Calculated properties

## PdNiGe2 [No. 26]
DFT-PBEsol results
electronic density of states near the Fermi level (within about 0.2 eV): 0.259 states/eV per atom

## FeCoSi4(11-20) [No. 166], film thickness 7.5 Å
DFT-PBE results
remark: doubtful
electronic density of states near the Fermi level (within about 0.2 eV): 0.635 states/eV per atom

## Ca2PtZn [No. 38]
DFT (LDA) results
electronic density of states near the Fermi level (within about 0.2 eV): 0.565 states/eV per atom
average band velocity magnitude at EF: 4.825 10⁵ m/s

## TiMo5 [No. 10]
DFT-PBEsol results
electronic density of states near the Fermi level (within about 0.2 eV): 0.604 states/eV per atom

## NiCuAl2 [P4/mmm], (110) surface, 4.1 Å film
DFT-PBE results
electronic density of states near the Fermi level (within about 0.2 eV): 0.361 states/eV per atom

## VMn(1 1 0) [No. 221], film thickness 8.1 Å
WC results
remark: doubtful
electronic density of states near the Fermi level (within about 0.2 eV): 1.117 states/eV per atom

## alpha-MoSi2 [I4/mmm], (001) surface, 7.9 Å film
DFT (LDA) results
electronic density of states near the Fermi level (within about 0.2 eV): 0.539 states/eV per atom

## Mn3Sn [P63/mmc], (0001) surface, 6.4 Å film
DFT-r2SCAN results
electronic density of states near the Fermi level (within about 0.2 eV): 0.908 states/eV per atom
spin polarization near the Fermi level: -44.37 %
highest spin moment of any atom: 3.509 μ_B